Simulation summary

| crystal | case | method | remark | segregation energy from a substitutional site in bulk RuAl (negative if bound) [eV] |
|---|---|---|---|---|
| Mn substituting for Al at the Σ5 (310)[001] symmetric tilt grain boundary in RuAl with the CsCl structure | substitutional at the most open Al site, one solute per 0.84 nm² | r²SCAN | not checked against measurements | -0.17 |